Simulation summary

Compound  Space group  System  Theory  Remark  Result
Ti3GeN  No. 63  neutral germanium-on-titanium antisite (15-fold site), 30-atom simulation cell  r²SCAN+rVV10  -  electronic density of states near the Fermi level (within about 0.4 eV) 0.535 states/eV per atom
Cd2Zn4S3Se3  No. 156  neutral sulfur self-interstitial, 48-atom simulation cell  DFT-HSE06  -  largest displacement of a host atom 1.230 Å
ordered Cs2.5K0.5Bi  No. 187  neutral potassium-on-cesium antisite (next to 3 Bi and 6 Cs), vs. pure elements, 32 atoms/cell  DFT-r2SCAN  -  E_f -0.1 eV
GaS (001) surface  No. 58  10.9 Å thick  PET-MAD-S 1.6 (machine-learned potential)  -  surface energy σ 0.6 J/m^2
Y4ZnC2Bi (11-20) surface  No. 187  3.6 Å thick  DFT-r2SCAN  -  surface energy σ 0.9 J/m^2
Ag2CuSn (100) surface  No. 59  4.6 Å thick  DFT-PBEsol  doubtful  electronic density of states near the Fermi level (within about 0.2 eV) 0.496 states/eV per atom
In3Se4  No. 215  -  optPBE-vdW  -  electronic density of states near the Fermi level (within about 0.4 eV) 0.348 states/eV per atom
orthorhombic CaZrO3  No. 62  -  DFT-r2SCAN  -  calculated maximum gap around the Fermi energy 4.602 eV; calculated energy gap between occupied and unoccupied states 4.602 eV
AuCu7  No. 225  neutral gold-on-copper antisite (next to 12 Cu), 32-atom simulation cell  DFT-r2SCAN  -  average nearest-neighbor outward relaxation at the defect site 0.063 Å; largest displacement of a host atom 0.063 Å
ScCoRhSn  No. 47  -  MACE-MPA-0 (machine-learned potential)  -  Debye temperature (elastic) 322.9 K
Ca2LaAlN  P2/m  Zn substituting for Al, 1 in 6  DFT-HSE06  -  electronic density of states near the Fermi level (within about 0.4 eV) 0.572 states/eV per atom
MnSe2O5 (001) surface  No. 15  5.1 Å thick  DFT-PBEsol  -  conduction band minimum below the vacuum level 3.3 eV
CsRbCdNiF6  No. 216  -  MACE-MPA-0 (machine-learned potential)  not the ground state  cell volume per atom 17 Å3/atom
GaAl4P2As3  Imm2  neutral P vacancy (next to 4 Al), 30-atom cell  DFT-PBEsol  doubtful: the moment doesn't fit the electron count, so bands are partly filled on this k-mesh  cell spin magnetic moment 0.547 Bohr magnetons; largest local magnetic moment (spin contribution) 0.029 Bohr magnetons
Y2ScInN4  C2/m  Mg substituting for In, 1 in 4  DFT-PBEsol  -  substitutional energy -0.8 eV
GdPd2Si  No. 62  -  DFT-r2SCAN  -  electronic density of states near the Fermi level (within about 0.4 eV) 0.397 states/eV per atom; spin polarization around the Fermi energy 10.67 %; largest local magnetic moment (spin contribution) 7.121 Bohr magnetons
MgSc6HfO12  No. 5  neutral oxygen monovacancy (site 1 of 6), vs. pure elements, 40 atoms/cell  r²SCAN+D3(BJ)-ATM  -  E_f 6.9 eV
MgCu2GeSe4 (100) surface  No. 121  14.3 Å thick  BEEF-vdW  doubtful: it includes the strain energy of another functional's geometry  surface energy σ 0.7 J/m^2
NbRu3  No. 139  -  DFT-r2SCAN  -  electronic density of states near the Fermi level (within about 0.2 eV) 0.994 states/eV per atom; average Fermi velocity 4.872 10⁵ m/s
Ta3Ru  P4/mmm  Au substituting for Ru, 1 in 8  DFT-r2SCAN  doubtful: it includes the strain energy of another functional's geometry  substitutional energy 1.7 eV
Ca2MgAu3Al4  C222  In substituting for Al (site 1 of 3), 1 in 12  PET-OMAD-S (machine-learned potential)  -  substitutional energy 0.6 eV
TiPt5  No. 65  -  DFT-PBEsol  without LO-TO splitting  highest optical phonon frequency at Γ 235 cm⁻¹
beta-PbO  -  iridium replacing lead, substitution level 1/16  HLE17  -  cell spin magnetic moment 1 Bohr magnetons; largest local magnetic moment (spin contribution) 0.749 Bohr magnetons
TiZnGa  P63/mmc  (11-20) surface, 6.3 Å film  PET-MAD-S 1.6 (machine-learned potential)  -  surface energy σ 1.6 J/m^2
CoCu2Al (010) surface  No. 12  6.7 Å thick  r²SCAN+rVV10  -  electronic density of states near the Fermi level (within about 0.2 eV) 0.453 states/eV per atom; spin polarization around the Fermi energy -13.32 %; largest local magnetic moment (spin contribution) 1.767 Bohr magnetons
Hf5In  P-62m  (10-10) surface, 9.4 Å film  DFT (LDA)  -  electronic density of states near the Fermi level (within about 0.2 eV) 1.272 states/eV per atom
MgCd2SeTe2  No. 1  iodine replacing selenium (next to 2 Cd and 2 Mg), substitution level 1/6  DFT-HSE06  -  calculated maximum gap around the Fermi energy 1.725 eV; calculated energy gap between occupied and unoccupied states 0.000 eV
Y2O2BrI  P4mm  neutral Br vacancy, 48-atom cell  MS-B86bl  -  cell spin magnetic moment 0.999 Bohr magnetons; largest local magnetic moment (spin contribution) 0.067 Bohr magnetons
TiPdNiAu  -  (100) slab, t ≈ 8 Å, outermost Au atoms replaced with Ag  DFT-r2SCAN  -  spin polarization around the Fermi energy 9.26 %; largest local magnetic moment (spin contribution) 0.582 Bohr magnetons
MgZr3Ni8  No. 8  neutral nickel monovacancy (site 4 of 4), 36-atom simulation cell  DFT-r2SCAN  -  electronic density of states near the Fermi level (within about 0.4 eV) 0.771 states/eV per atom
Sn2S3  -  neutral tin-on-sulfur antisite (3-fold site) in a sheet, 30-atom simulation cell  PBEsol+D3(BJ)  doubtful  conduction band minimum below the vacuum level 5.0 eV
Ti2Sn3S4Se6  No. 8  -  r²SCAN+D3(BJ)  -  lattice parameter a 22.41 Å; unit-cell parameter b 3.661 Å; c 8.876 Å; calculated density 4.961 g/cm3; average nearest-neighbour interatomic distance 2.543 Å; lattice angle β of the conventional cell 104.3 degrees